At the HSE06 hybrid DFT level, Tl2InBr4Cl [I4mm] (remark: doubtful: it relaxed to a cell whose proportions differ from the given one's by over 8%) shows a calculated minimum direct band gap of 3.968 eV.
At the PET-OMat-S (machine-learned potential) level, SrFeRhAs2 [F222] (I-4m2-type ordering) shows an average volume per atom of 19.5 Å³/atom.